Computed values

Calculations on tantalum-vacancy-assisted migration of tantalum-site chromium in WC-type TaN (path: the lowest for long-range travel within one plane) with RPBE (remark: not checked against measurements) yield a lowest principal component of the activation elastic dipole tensor, transition state minus the orientation average of the ground state (positive if the crystal expands) of -1.2 eV, an intermediate principal value of the saddle-point elastic dipole tensor relative to the orientation-averaged ground state (positive = expansive) of 5.5 eV and a max. principal value of the migration dipole tensor, transition state minus orientational average of the ground state (> 0 for expansion) of 16.0 eV. With HSE06 hybrid DFT, we obtain for cobalt hopping between interstitial positions in 3C-SiC [F-43m] (path: the lowest for long-range travel, charge +1) (remark: not checked against measurements) a lowest principal component of the activation elastic dipole tensor, transition state minus the orientation average of the ground state (positive if the crystal expands) of -5.5 eV, an intermediate principal value of the saddle-point elastic dipole tensor relative to the orientation-averaged ground state (positive = expansive) of 4.8 eV and a max. principal value of the migration dipole tensor, transition state minus orientational average of the ground state (> 0 for expansion) of 15.2 eV. Calculations on As migration by the vacancy mechanism in zinc-blende GaP [F-43m] (path: the lowest for long-range travel, on P's site, paired with a vacancy of P, charge -1) with HSE06 hybrid DFT (remark: a rival form or path lies close; not checked against measurements) yield a lowest principal component of the activation elastic dipole tensor, transition state minus the orientation average of the ground state (positive if the crystal expands) of -6.4 eV, an intermediate principal value of the saddle-point elastic dipole tensor relative to the orientation-averaged ground state (positive = expansive) of 4.7 eV and a max. principal value of the migration dipole tensor, transition state minus orientational average of the ground state (> 0 for expansion) of 14.6 eV. With r2SCAN meta-GGA, we obtain for germanium hopping between interstitial positions in rhombohedral LaAlO<sub>3</sub> [R-3c] (path: the lowest for long-range travel, charge 0) (remark: rough, as the host's stress is far from linear; depends on the cell's size; a rival form or path lies close; not checked against measurements) a lowest principal component of the activation elastic dipole tensor, transition state minus the orientation average of the ground state (positive if the crystal expands) of 4.7 eV, an intermediate principal value of the saddle-point elastic dipole tensor relative to the orientation-averaged ground state (positive = expansive) of 13.4 eV and a max. principal value of the migration dipole tensor, transition state minus orientational average of the ground state (> 0 for expansion) of 34.0 eV.